Simulation summary

We ran r2SCANh on CuAlPN3 (C2221) and found that its computed minimum vertical gap between the valence and conduction bands is 3.01 eV, its density is 4.64 g/cm³ and its decomposition energy ΔEd (compound minus competing phases) is 26 meV atom⁻¹.